DFT results

The (100) surface of Ga5NAs4 (Imm2) (7.7 Å film) was studied in r2SCAN meta-GGA, where its surface energy equals 0.58 J/m2.

Within r2SCAN meta-GGA, MgPt9Al2 (P4/mmm) is found to have a lattice constant a of 3.904 Å and a lattice constant c of 11.70 Å.

Within SCAN+rVV10, an Ir atom occupying a Pt lattice site (6-fold site) in Y6Pt13Ga4 (Im-3m) (1-in-26 replacement) is found to have a density of states within about 0.4 eV of the Fermi level of 0.294 states/eV per atom.

Within DFT (PBEsol), a P atom occupying a S lattice site in CoSeS (P213) (1-in-8 replacement) is found to have a density of states within about 0.4 eV of the Fermi level of 0.685 states/eV per atom.